{"compound": "F dopant at the O site of amorphous In-Zn-O with cation ratio In:Zn = 1:1", "system": "at an O position whose bonds measured 1.87 and 1.95 Å to Zn and 2.03 Å to In before the defect was introduced", "method": "HISS", "remark": "a learned potential made the glass; not checked against measurements; one site in one model", "reaction energy for filling the oxygen vacancy with ½F2 (charge state 0 → +1, Fermi level at the CBM, negative if favorable) [eV]": -3.85, "reaction energy for filling the oxygen vacancy with ½F2 (charge state +2 → +1, Fermi level at the CBM, negative if favorable) [eV]": -4.88}
{"compound": "N on O's site in amorphous Ga-Zn oxide (Ga:Zn = 1:1)", "system": "at an O site originally bonded to Ga at 1.79 Å, Zn at 1.90 Å, Zn at 1.95 Å", "method": "DD-PBE0", "remark": "a learned potential made the glass; not checked against measurements, and a related check on crystals missed; one site in one model", "reaction energy for filling the oxygen vacancy with ½N2 (charge state 0 → -1, Fermi level at the CBM, negative if favorable) [eV]": -0.56, "reaction energy for filling the oxygen vacancy with ½N2 (charge state +2 → -1, Fermi level at the CBM, negative if favorable) [eV]": -3.40}
{"compound": "F on O's site in amorphous In-Ga-Zn oxide (In:Ga:Zn = 5:1:3)", "system": "mean over sites", "method": "HSE06 (relaxed in HSE06)", "remark": "a learned potential made the glass; not checked against measurements; the sites that gave a value needn't be typical", "reaction energy for filling the oxygen vacancy with ½F2 (charge state 0 → +1, Fermi level at the CBM, negative if favorable) [eV]": -4.64, "reaction energy for filling the oxygen vacancy with ½F2 (charge state +2 → +1, Fermi level at the CBM, negative if favorable) [eV]": -4.13}
{"compound": "single N-for-O substitution in an amorphous oxide with cation composition In:Ga:Zn = 1:2:1", "system": "site: O, original neighbors: Ga 1.84 Å, Ga 1.93 Å, In 2.10 Å, Zn 2.30 Å", "method": "HISS", "remark": "a learned potential made the glass; not checked against measurements, and a related check on crystals missed; one site in one model", "reaction energy for filling the oxygen vacancy with ½N2 (charge state 0 → -1, Fermi level at the CBM, negative if favorable) [eV]": -0.83, "reaction energy for filling the oxygen vacancy with ½N2 (charge state +2 → -1, Fermi level at the CBM, negative if favorable) [eV]": -2.31}
{"compound": "N on O's site in amorphous In-Ga oxide (In:Ga = 1:2)", "system": "at an O site originally bonded to Ga at 1.79 Å, Ga at 1.83 Å", "method": "HISS", "remark": "a learned potential made the glass; not checked against measurements, and a related check on crystals missed; one site in one model", "reaction energy for filling the oxygen vacancy with ½N2 (charge state 0 → -1, Fermi level at the CBM, negative if favorable) [eV]": 0.15, "reaction energy for filling the oxygen vacancy with ½N2 (charge state +2 → -1, Fermi level at the CBM, negative if favorable) [eV]": -3.13}
{"compound": "one Cl atom replacing one O atom in a-InGaZnO4 at a reduced density of 5.53 g/cm³", "system": "at an O position whose bonds measured 1.81 and 1.90 Å to Ga and 2.14 Å to In before the defect was introduced", "method": "DFT (r2SCAN)", "remark": "a learned potential made the glass; not checked against measurements; one site in one model", "reaction energy for filling the oxygen vacancy with ½Cl2 (charge state 0 → +1, Fermi level at the CBM, negative if favorable) [eV]": -2.21, "reaction energy for filling the oxygen vacancy with ½Cl2 (charge state +2 → +1, Fermi level at the CBM, negative if favorable) [eV]": -1.51}
{"compound": "Cl dopant at the O site of amorphous In-Ga-O with cation ratio In:Ga = 1:1", "system": "at an O position whose bonds measured 1.84 and 1.86 Å to Ga and 2.08 Å to In before the defect was introduced", "method": "HSE06 (relaxed in HSE06)", "remark": "a learned potential made the glass; not checked against measurements; one site in one model; includes a lasting rearrangement of the glass", "reaction energy for filling the oxygen vacancy with ½Cl2 (charge state 0 → +1, Fermi level at the CBM, negative if favorable) [eV]": -1.67, "reaction energy for filling the oxygen vacancy with ½Cl2 (charge state +2 → +1, Fermi level at the CBM, negative if favorable) [eV]": -0.96}
{"compound": "N dopant at the O site of amorphous In-Zn-O with cation ratio In:Zn = 5:1", "system": "at an O site with original In–O bond lengths of 2.04, 2.11 and 2.15 Å", "method": "DFT (r2SCAN)", "remark": "a learned potential made the glass; not checked against measurements, and a related check on crystals missed; one site in one model", "reaction energy for filling the oxygen vacancy with ½N2 (charge state 0 → -1, Fermi level at the CBM, negative if favorable) [eV]": 1.16, "reaction energy for filling the oxygen vacancy with ½N2 (charge state +2 → -1, Fermi level at the CBM, negative if favorable) [eV]": 2.20}
{"compound": "single F-for-O substitution in an amorphous oxide with cation composition In:Ga:Zn = 4:2:3", "system": "at an O site with original In–O bond lengths of 2.05, 2.10 and 2.11 Å", "method": "DD-PBE0", "remark": "a learned potential made the glass; not checked against measurements; one site in one model", "reaction energy for filling the oxygen vacancy with ½F2 (charge state 0 → +1, Fermi level at the CBM, negative if favorable) [eV]": -3.87, "reaction energy for filling the oxygen vacancy with ½F2 (charge state +2 → +1, Fermi level at the CBM, negative if favorable) [eV]": -5.05}
{"compound": "Cl dopant at the O site of amorphous In-Ga-O with cation ratio In:Ga = 1:5", "system": "on a fourfold-coordinated O site with Ga (1.91, 2.06, 2.07 Å) and In (2.33 Å) neighbors in the pristine host", "method": "hybrid DFT (HSE06)", "remark": "a learned potential made the glass; not checked against measurements; one site in one model; includes a lasting rearrangement of the glass", "reaction energy for filling the oxygen vacancy with ½Cl2 (charge state 0 → +1, Fermi level at the CBM, negative if favorable) [eV]": -1.68, "reaction energy for filling the oxygen vacancy with ½Cl2 (charge state +2 → +1, Fermi level at the CBM, negative if favorable) [eV]": -2.01}
{"compound": "F dopant at the O site of amorphous In-Ga-O with cation ratio In:Ga = 2:1", "system": "at an O position whose bonds measured 1.86 and 1.94 Å to Ga and 2.26 Å to In before the defect was introduced", "method": "HISS", "remark": "a learned potential made the glass; not checked against measurements; one site in one model", "reaction energy for filling the oxygen vacancy with ½F2 (charge state 0 → +1, Fermi level at the CBM, negative if favorable) [eV]": -5.24, "reaction energy for filling the oxygen vacancy with ½F2 (charge state +2 → +1, Fermi level at the CBM, negative if favorable) [eV]": -4.01}
{"compound": "single N-for-O substitution in an amorphous oxide with cation composition In:Ga:Zn = 1:3:2", "system": "at an O position whose bonds measured 1.82 and 1.88 Å to Ga and 1.94 Å to Zn before the defect was introduced", "method": "DFT (r2SCAN)", "remark": "a learned potential made the glass; not checked against measurements, and a related check on crystals missed; one site in one model", "reaction energy for filling the oxygen vacancy with ½N2 (charge state 0 → -1, Fermi level at the CBM, negative if favorable) [eV]": 0.00, "reaction energy for filling the oxygen vacancy with ½N2 (charge state +2 → -1, Fermi level at the CBM, negative if favorable) [eV]": -0.66}